When the etch step (*O)SiF3 + *Si-F → *O-*Si + SiF4(g) (SiF4 leaving, with a neighbour's F; once the site has reacted with 1 HF) on α-quartz SiO2(0001) at a coverage of 9.7 F nm⁻² (A_cell = 1.44 nm²) is calculated with HSE06-D3(BJ)//r²SCAN+rVV10 with a ωB97M-V cluster correction (remark: r2SCAN+rVV10 missed its lab check on desorption; a better way to the gas may need less), the desorption energy of the gas-phase product is 0.37 eV.
When the ligand transfer Cl* + HBr → Br* + HCl, which hands Br to a top Ni atom (originally bonded to 5 Cl) on NiCl2(10-14) (1.44 nm² slab cell) is calculated with HSE06-D3(BJ)//r²SCAN+rVV10 (remark: not checked against measurements; includes a rearrangement after desorption), the desorption energy (E_des) of the gas-phase product is -0.99 eV.
We ran HSE06-D3(BJ)//r²SCAN+rVV10 on the etch step (*N)SiF3 + Cl(g) → *N• + SiClF3(g) (Cl• breaking the last Si-N back bond, from the Si side; once the site has reacted with 2 HF) on β-Si3N4(0001) with 6.0 F and 6.0 NH per nm² (1.50 nm² cell) (remark: not checked against measurements) and found that its desorption energy (E_des) of the gas-phase product is 0.39 eV.
We ran rev-vdW-DF2//r²SCAN+rVV10 on the reaction NH3(g) + CH3* → NH2* + CH4(g) (exchange with a surface group; the molecule's H atom bonds to the surface group's C atom, and the rest of the molecule stays on the surface) at a surface Ga atom on otherwise uncovered (10-10) GaN at a lateral lattice strain of +1.5% (N-H at a neighbouring site, 1.35 nm² periodic surface cell) (remark: not checked against measurements; includes a rearrangement after desorption) and found that its E_des of the gaseous product is -0.25 eV.
When the ligand transfer Cl* + SiI(CH3)3 → I* + SiCl(CH3)3, which hands I to a top Mg atom (originally bonded to 5 Cl) on MgCl2(10-14) (1.56 nm² slab cell) is calculated with ωB97M-V//r²SCAN+rVV10 (remark: not checked against measurements; includes a rearrangement after desorption), the desorption energy (E_des) of the gas-phase product is 0.07 eV.